Simulation summary

With r²SCAN+D3(BJ)-ATM, we obtain for tetragonal YScCu2O2Te2 (P4mm) (keeping the YScCu2O2Se2 lattice) (remark: without LO-TO splitting) a top optical phonon of 564 cm⁻¹.
With r²SCAN, we obtain for SrSiN2 (I-42d) (remark: without LO-TO splitting) a top optical phonon of 944 cm⁻¹.
Calculations on Y4CNS2 (P2/m) with PET-OMat-S (machine-learned potential) (remark: without LO-TO splitting) yield a top optical phonon of 466 cm⁻¹.
With PBEsol, we obtain for TaSi (Cmcm) (remark: without LO-TO splitting) a top optical phonon of 463 cm⁻¹.
Calculations on WC-type NbN (sheared by +2.4% between the [11-20] and [0001] axes) with MACE-MPA-0 (machine-learned potential) (remark: without LO-TO splitting) yield a top optical phonon of 555 cm⁻¹.
Calculations on triclinic MgSc2Se2Te2 (P1) with PBEsol (remark: without LO-TO splitting) yield a top optical phonon of 290 cm⁻¹.
Calculations on trigonal Sn3GeS2Se6 (P3m1) (+0.8% (0001) biaxial strain) with rVV10 (remark: without LO-TO splitting) yield a top optical phonon of 289 cm⁻¹.
Calculations on trigonal WMoCuAl9 (P312) with PBEsol (remark: without LO-TO splitting) yield a top optical phonon of 392 cm⁻¹.
Calculations on tetragonal RhCo3Zn4 (P4/mmm) with HSE06 (remark: doubtful: the cell isn't fully relaxed; without LO-TO splitting) yield a top optical phonon of 227 cm⁻¹.
With r²SCAN, we obtain for monoclinic Ag2SiSe3 (P2_1/c) (uniaxial strain ε = -2.4% along [010]) (remark: without LO-TO splitting) a top optical phonon of 463 cm⁻¹.
With HSE06, we obtain for MgCu (P4/mmm) (on the lattice of MgNi) (remark: without LO-TO splitting) a top optical phonon of 293 cm⁻¹.
Calculations on Ba2ScZrO6 (Fm-3m) with PBEsol (remark: without LO-TO splitting) yield a top optical phonon of 745 cm⁻¹.
With PET-MAD-S 1.6 (machine-learned potential), we obtain for orthorhombic YCu3Si2 (Cmmm) (remark: without LO-TO splitting) a top optical phonon of 372 cm⁻¹.
With PBEsol, we obtain for tetragonal CaMg2Al2 (I4/mmm) (remark: without LO-TO splitting) a top optical phonon of 363 cm⁻¹.
Calculations on orthorhombic K2Na2MgZn3P4 (Fmm2) (uniaxial strain ε = +2% along [100]) with PBEsol (remark: without LO-TO splitting) yield a top optical phonon of 336 cm⁻¹.
With r²SCAN, we obtain for tetragonal PdNi2Al (P4/mmm) (external pressure of 2.5 GPa) (remark: without LO-TO splitting) a top optical phonon of 316 cm⁻¹.
With r²SCAN, we obtain for monoclinic IrRhPt10 (C2/m) (+4.5% (001) biaxial strain, out-of-plane dimension fixed) (remark: without LO-TO splitting) a top optical phonon of 155 cm⁻¹.
With HSE06, we obtain for cubic Ta3Ir (Pm-3n) (remark: without LO-TO splitting) a top optical phonon of 286 cm⁻¹.
Calculations on tetragonal MnFe2Co (I4/mmm) with r²SCAN (remark: doubtful: it relaxed to a cell whose proportions differ from the given one's by over 8%; without LO-TO splitting) yield a top optical phonon of 299 cm⁻¹.
Calculations on In5N2P2As (R3m) with PBEsol (remark: without LO-TO splitting) yield a top optical phonon of 509 cm⁻¹.
With r²SCAN, we obtain for Rb2MnBr4 (I4/mmm) (remark: not the ground state; without LO-TO splitting) a top optical phonon of 162 cm⁻¹.
Calculations on monoclinic SrCa4O5 (C2/m) (-1.6% (001) biaxial strain) with r²SCAN (remark: without LO-TO splitting) yield a top optical phonon of 483 cm⁻¹.
With PET-OMat-S (machine-learned potential), we obtain for YInSSe (R3m) (remark: without LO-TO splitting) a top optical phonon of 231 cm⁻¹.
Calculations on AgCuSc2Se4 (I-4) (at 4 GPa) with r²SCAN (remark: without LO-TO splitting) yield a top optical phonon of 313 cm⁻¹.